Simulation summary

L12 Ag3In / HSE06 / calculated band gap: 0.00 eV
MgZrN2 (R-3m), +2% biaxial strain in the (0001) plane, other dimensions held / HSE06 / calculated band gap: 2.10 eV